DFT results

PBEsol gives VTiP (Pmmn) a volume of 13.2 Å³/atom.
GFN1-xTB (tight binding) gives ordered AlP0.75As0.25 (Amm2) (biaxial ε_∥ = -4.5%, (010) plane) a volume of 20.3 Å³/atom.
r²SCAN0 gives In2ScYN4 (P2/m) (biaxial ε_∥ = +1.2%, (001) plane) a calculated band gap of 3.67 eV.
SevenNet-l3i5 (machine-learned potential) gives Al2AgSc3 (P4/mmm) a lowest optical phonon at the zone centre (negative if imaginary) of 84.81 cm⁻¹.
r²SCAN+D3(BJ) gives As4SeS3Br4 (Cm) a highest zone-centre vibration of the computed cell of 358.9 cm⁻¹.
PBEsol gives Co2GaGe (Fm-3m) (+1.5% biaxial strain in the (001) plane) a lowest optical phonon at the zone centre (negative if imaginary) of 169.2 cm⁻¹.
PBEsol gives Cu2ZnZrS2Te2 (Fmm2) (at 4 GPa) (remark: without LO-TO splitting) a highest zone-center phonon frequency of 423 cm-1.
PET-OMAD-S (machine-learned potential) gives Ga2Ti6BC (C2/m) a transverse speed of sound in a polycrystal of 4.057 km/s and an elastic Debye temperature of 553.8 K.